Computed values

Calculations on cubic Ca2Ge (+3% biaxial strain in the (001) plane) with DFT (PBE) yield a calculated bandgap of 0.54 eV. Calculations on WAg (No. 67) with DFT (PBE) yield a volume of 17.0 Å3/atom. Calculations on Eu2Cd6Zn11 (No. 166) with PBE+U yield a net magnetic moment μ of 0.00 μ_B/atom. Calculations on GaBiO4 (No. 152) with DFT-LDA (remark: doubtful: it includes the strain energy of another functional's geometry) yield a heat of formation of -1.07 eV/atom. Calculations on Li4PbSiP4 (No. 38) with SevenNet-l3i5 (machine-learned potential) (remark: doubtful: it relaxed to a cell whose proportions differ from the given one's by over 8%) yield a volume of 19.7 Å3/atom. With PBE+D3(BJ), we obtain for AlB5N3P3 (No. 8) (-0.8% biaxial strain in the (001) plane) a unit-cell parameter a of 12.70 angstrom, a b lattice parameter of 2.905 angstrom, a unit-cell parameter c of 9.010 angstrom, a ρ of 2.553 g cm⁻³, an average nearest-neighbor distance ⟨d_NN⟩ of 1.608 angstrom and a shortest B–X distance (X in the first shell) of 1.395 angstrom. Calculations on CdZn3S2Se2 (No. 156) (-1.2% uniaxial strain along [1-100]) with r2SCAN0 yield a calculated bandgap of 2.71 eV. Calculations on MgZnSc4O8 (F-43m) with rigid-ion Morse (force field) (remark: without LO-TO splitting) yield a maximum zone-center phonon frequency (no LO-TO splitting) of 740 cm⁻¹. With DFT (PBE), we obtain for Hf2RuNi (P4/mmm) (+2% biaxial strain in the (001) plane) (remark: doubtful) a strain-induced change in total energy of 11.84 meV/atom. Calculations on Pb2Zn3S4Se (No. 160) with DFT (PBEsol) yield an effective mass of electrons of 0.58 m₀. Calculations on NiI2 (No. 12) with DFT (PBE) yield a net magnetic moment μ of 0.00 μ_B/atom. Calculations on NbMoCN (No. 156) (P3m1 order with 25% unlike pairs) with DFT (PBE) yield a density of states within about 0.4 eV of the Fermi energy of 0.366 states/eV per atom. Calculations on triple perovskite Ba3CoTa2O9 with r2SCAN meta-GGA yield a density of states within about 0.4 eV of the Fermi energy of 0.244 states/eV per atom, a DOS spin polarization near E_F of -100 % and a highest spin magnetic moment among all atomic sites of 2.688 μB. Calculations on ordered In0.5Sc0.5N (No. 156) (on the lattice of InGaN2) with DFT (PBE) yield a hole eff. mass (directional harmonic avg.) of 0.495 m₀. Calculations on TiSiO4 (No. 164) (on the lattice of GeSiO4) with DFT (PBEsol) yield a hole eff. mass (directional harmonic avg.) of 1.123 m₀. Calculations on SnMoS4 (P-6m2) with PET-OMat-S+D3(BJ) (machine-learned potential) yield a lowest q = 0 optical phonon frequency ν_opt (minus sign if imaginary) of 29.25 cm⁻¹. With PET-OMat-S (machine-learned potential), we obtain for V6BiSb (P-6m2) (remark: without LO-TO splitting) a maximum zone-center phonon frequency (no LO-TO splitting) of 278 cm⁻¹. With DFT-LDA, we obtain for ZnSnO3 (No. 160) (+1.2% biaxial strain in the (0001) plane) (remark: without LO-TO splitting) a maximum zone-center phonon frequency (no LO-TO splitting) of 583 cm⁻¹. Calculations on GePb7C7Sn (No. 156) with DFT (PBE) (remark: doubtful: it includes the strain energy of another functional's geometry) yield a heat of formation of 1.27 eV/atom. With GW (G₀W₀@PBE), we obtain for Al4PAs2Sb (No. 25) a calculated lowest direct band-gap energy E_dir of 1.412 eV. Calculations on Sm4Co3Hg8Ga8 (No. 123) with DFT (PBE) yield a unit-cell parameter a of 6.279 angstrom and a unit-cell parameter c of 12.11 angstrom. With PET-MAD-S 1.6 (machine-learned potential), we obtain for Hf3Ge2 (No. 127) a volume of 18.7 Å3/atom. With DFT (PBEsol), we obtain for a free-standing 2D crystal of Cu2Ga2SSe3 a heat of formation of -0.21 eV/atom. With MACE-MPA-0 (machine-learned potential), we obtain for WMo7Ir5Pt3 (No. 6) (+1% uniaxial strain along [001]) a volume of 15.1 Å3/atom.